Computed values

reaction of adsorbed NH with adsorbed O to give adsorbed OH and adsorbed N on the (0001) surface of Ti5Si3 terminated by both Si and Ti / harmonic transition-state theory on RPBE//rev-vdW-DF2 (remark: the program warned about an electronic state; an adsorbed atom has sunk below the surface; a much lower path may exist) / log10(kf/s⁻¹) at 200 °C, per site at unit coverages -17.7 / log10(kf/s⁻¹) at 300 °C, per site at unit coverages -12.4 / log10(kf/s⁻¹) at 400 °C, per site at unit coverages -8.6 / log10 of the reverse rate constant in s⁻¹ at 300 °C, per site at unit coverages -15.5
reaction Co(Me-amd)2* → Co(CH3NC(CH3)NCH2)(Me-amd)* + H* on Co/Si-terminated CoSi(100) precovered with 2.6 Me-amd per nm², 1.56 nm² cell, Me-amd: N,N'-dimethylacetamidinate / harmonic transition-state theory on optB88-vdW//rev-vdW-DF2 (remark: the same calculation in rev-vdW-DF2 missed its lab check on clean surfaces' barriers; the surface itself rearranges; the layer rearranges into a higher form than its reference, and a lower one may exist; may be too fast, as any rise to the separated fragments isn't counted) / log10 k_fwd (s⁻¹) at 200 °C 8.9 / log10 k_fwd (s⁻¹) at 300 °C 9.9 / log10 k_fwd (s⁻¹) at 400 °C 10.6
Mo(PF3)5* dissociation to Mo(PF3)4* + PF3* on β-Mo2N(001) (Mo/N termination) / harmonic transition-state theory on RPBE//rev-vdW-DF2 (remark: the path may rise further; a lower path, on which other bonds change too, may exist; only an estimate, as no saddle converged) / log10 k_fwd (s⁻¹) at 200 °C 2.9 / log10 k_fwd (s⁻¹) at 300 °C 4.6 / log10 k_fwd (s⁻¹) at 400 °C 5.7 / log10 of the reverse rate constant in s⁻¹ at 300 °C, per site at unit coverages -8.6
reaction Rh(EtCp)(chd)* → Rh(EtCp)* + chd* on Rh(211) precovered with 7.9 NH per nm², 1.78 nm² cell, chd: 1,3-cyclohexadiene / harmonic transition-state theory on RPBE//rev-vdW-DF2 (remark: may be too fast, as any rise to the separated fragments isn't counted; the reactant is unbound in this method, so this means little) / log10 k_fwd (s⁻¹) at 200 °C -16.6 / log10 k_fwd (s⁻¹) at 300 °C -11.7 / log10 k_fwd (s⁻¹) at 400 °C -8.3